First-principles data

LiLa4Au2As8 in #1, neutral La-site vacancy, under lanthanum-rich conditions; DFT-r2SCAN; E_f: 5.77 eV
La4CuAl3O12 in #148; DFT-r2SCAN; site magnetic moment (max.): 1.04 μ_B; saturation magnetic polarisation Js: 0.00 T; energy gain of the FM state over the most stable alternative spin configuration: -10 meV per magnetic atom
V6TcRh in #139, (116)-oriented surface; DFT-r2SCAN; E_vac − EF: 4.35 eV
BaPdSe2 in #63; r2SCANh; magnetic moment: 0.00 μB/atom
NaLiSc2Te4 in #166; r2SCAN+rVV10; ρ: 4.83 g/cm³; E_compound − E_competing phases: 9 meV/atom; crystal binding energy relative to isolated atoms: 4.04 eV per atom
SiBrCl in #63; DFT-HSE06; calculated lowest direct bandgap: 2.61 eV; calculated band gap including spin-orbit coupling: 2.58 eV
RbF in Pm-3m; r2SCAN+rVV10; magnetic moment: 0.00 μB/atom
Ca26GeS27 in Fm-3m; DFT-r2SCAN; volume: 23.0 Å³ per atom
Ir19Al16Si26 in #139; DFT-r2SCAN; magnetic moment: 0.00 μB/atom
SrMgSi4O10 in #130; DFT-HSE06; calculated lowest direct bandgap: 6.29 eV; calculated band gap including spin-orbit coupling: 6.29 eV
SrY2ZrN4 in #65; DFT-r2SCAN; magnetic moment: 0.00 μB/atom
ScNb3S6 in #182; DFT-r2SCAN; B0: 94 GPa
Tl4In2Cr3HfTi2Se16 in #2, (001)-oriented surface, slab: large; DFT-r2SCAN; E_ads(H) from r2SCAN: -0.32 eV; r2SCAN-calculated adsorption energy E_ads for OH: 0.65 eV; E_ads(H) − E_ads(OH) (r²SCAN): -0.97 eV
V3Cu4 in #139; DFT-r2SCAN; ρ: 7.73 g/cm³; E_compound − E_competing phases: 27 meV/atom; crystal binding energy relative to isolated atoms: 4.20 eV per atom; N(EF): 0.51 per eV per atom
CaPbO3 in #161; DFT-HSE06; volume: 14.0 Å³ per atom
RuOsTe4 in #14; r2SCAN+rVV10; volume: 22.0 Å³ per atom